RhAcSi3 (C2/m, monoclinic), face: (0 0 1), rich: Si; r²SCAN; (001) surface energy for the lowest-energy termination under the most Si-rich conditions: 0.70 J/m²; (001) work function (most stable termination, Si-rich limit): 4.04 eV